Formula & Space group & Functional & Result \\
\hline
Ti3N & P6322 & PBEsol & calculated Eg 0.00 eV \\
Ni2PdIn2 & P3m1, #156 & PET-OMat-S (machine-learned potential) & ΔHf -0.18 eV/atom \\